compound  symmetry  functional  result
Ti6ZnBi  P-6m2  DFT-r2SCAN  real part of the dielectric function at 633 nm -0.75; imaginary dielectric function ε2(633 nm) 21
Cs₄La₃PaSe₈  #166  r²SCAN+rVV10  formation energy -1.95 eV atom⁻¹
Al₂Ni₂Se₅  #164  r²SCAN+rVV10  second-order elastic constant C11 119 GPa; second-order elastic constant C12 37.9 GPa; second-order elastic constant C13 15.5 GPa; second-order elastic constant C33 57.0 GPa; second-order elastic constant C44 12.7 GPa; second-order elastic constant C14 1.3 GPa
FeIrLa₂Si₄  #38  DFT-r2SCAN  lanthanum 5d density of states at the Fermi energy per eV per lanthanum atom 0.51; lanthanum 4f density of states at the Fermi energy per eV per lanthanum atom 0.084; iron 3d density of states at the Fermi energy per eV per iron atom 0.97; iridium 5d density of states at the Fermi energy per eV per iridium atom 0.32; silicon 3p density of states at the Fermi energy per eV per silicon atom 0.17